Compound & Space group & Functional & Result \\
\hline
Hf3PdPt2In2Al & Amm2 & r²SCAN & plasma frequency 3.04 eV; rms Fermi velocity 5.43 ×10⁵ m/s; resistivity times mean free path 29.1 ×10⁻¹⁶ Ω m²; lowest plasma frequency 0.85 eV; highest plasma frequency 5.11 eV; resistivity times mean free path along best axis 10.3 ×10⁻¹⁶ Ω m² \\
MnMoVTi & F4̄3m & r²SCAN & wavelength (dip in reflectance) 510 nm; reflectance (dip in reflectance) 52 % \\
Np2Ir3Zn & R-3m & r²SCAN & permittivity at 633 nm (ε1) -1.3; permittivity at 633 nm (ε2) 26 \\
BiGa₃In₃ & R3̄ & r²SCAN & absorption of a small sphere in water (400 to 700 nm) 5.7 μm²/μm³; absorption of a small sphere in water (700 to 1350 nm) 1.5 μm²/μm³ \\
Zn₁₇ScY & R3m & r²SCAN & mean Bader charge (Y) 1.62 e; mean Bader charge (Sc) 1.53 e; mean Bader charge (Zn) -0.18 e \\
C9H11NO6S & P-1 & HSE & calculated least direct gap 3.16 eV; calculated band gap with spin-orbit coupling 3.07 eV \\
AuPd₂Co & P4/mmm & r²SCAN & nearest neighbours (Co–Pd) 2.61 Å; nearest neighbours (Au–Au) 2.76 Å \\
Ba2NiRhSi2 & P-4m2 & r2SCAN+rVV10 & electrons per atom (filled shells, Si 3p) 3.3; band centre from the Fermi level (filled shells, Si 3p) -2.98 eV \\
Pb₂VO₈Se₂Cl & P2₁ & r²SCAN & elastic constant (C11) 56.5 GPa; elastic constant (C12) 31.2 GPa; elastic constant (C13) 25.5 GPa; elastic constant (C22) 109 GPa; elastic constant (C23) 22.3 GPa; elastic constant (C33) 71.6 GPa \\
PtNi₄Ca₂Ge₃ & P4̄m2 & r²SCAN & states at the Fermi level 0.76 per eV per atom \\
GdPSe₃S & P1̄ & r2SCAN+rVV10 shifted to the HSE06 gap & refractive index at 589 nm (at 40° from c) 2.59; refractive index at 589 nm (at 36° from b) 2.69; refractive index at 589 nm (at 12° from a) 2.80 \\
BiCuSrAs & P4/nmm & r2SCAN+rVV10 & unscreened plasma energy of free electrons 5.64 eV; least unscreened plasma energy over polarisations 1.51 eV; lowest plasmon 2.58 eV; width of clear window above plasmon 0.00 eV; plasmonic quality −ε1/ε2 at 633 nm 1.1; sunlight absorbed by an opaque piece 40 % \\
Bi₂TlNaCs₂ & Ibam & r2SCAN+rVV10 & mean electron effective mass 0.68 m_e \\
Zn₇Sr₂F₁₈ & P1̄ & r²SCAN & formation energy -2.94 eV/atom \\
LaZnFeTiO6 & Pc & r2SCAN+U & electron density of states mass 18 m_e; effective density of conduction states at 300 K 1.9e+21 per cm³; distance to the next conduction band of its spin 0.00 eV; hole mass 9.0 m_e; hole density of states mass 8.4 m_e; effective density of valence states at 300 K 6.1e+20 per cm³ \\
Ba2Pd4ZnAs3 & P-4m2 & r²SCAN & states at the Fermi level per eV per atom of its element (Ba 5d) 0.48; states at the Fermi level per eV per atom of its element (Pd 4d) 0.42; states at the Fermi level per eV per atom of its element (Zn 3d) 0.006; states at the Fermi level per eV per atom of its element (As 4s) 0.031; states at the Fermi level per eV per atom of its element (As 4p) 0.65 \\
CrMoW & P3m1 & r²SCAN & resistivity times mean free path along worst axis 10.3 ×10⁻¹⁶ Ω m²; spin polarisation of current -30 % \\
La3NiPd2 & P21/m & r²SCAN & states at the Fermi level per eV per atom of its element (La 5d) 0.95; states at the Fermi level per eV per atom of its element (La 4f) 0.087; states at the Fermi level per eV per atom of its element (Ni 3d) 0.25; states at the Fermi level per eV per atom of its element (Pd 4d) 0.11 \\
Ga₂CoTeO₈ & Cmmm & r2SCAN+U & quadrupole coupling size (Ga) 26.6 MHz; highest NQR line (Ga) 13.5 MHz; field gradient Vzz (Te) 5.84 ×10²¹ V/m²; field gradient's asymmetry (Te) 0.50 \\
CoRh6Ir & P4/mmm & r²SCAN & net magnetic moment 0.00 μB/atom \\
Ti₁₂Bi₁₅SrO₄₈ & P1 & r²SCAN & hole mass (at 2° from b) 1.4 m_e; hole mass (at 3° from a) 4.9 m_e \\
CuSrCs₂Cl₆ & I4/mmm & r2SCAN+rVV10 & distance to the next valence band of its spin 0.36 eV \\
AuCu₂NaCl₈ & P2/m & r2SCAN+rVV10 & sizes of spin moments (with spin-orbit coupling, Cu) 0.56 μB \\
Sn₄PtIrCa₂ & Amm2 & r²SCAN & mean Bader basin volume (Ca) 14.1 Å³; mean Bader basin volume (Ir) 26.4 Å³; mean Bader basin volume (Pt) 26.7 Å³; mean Bader basin volume (Sn) 24.9 Å³ \\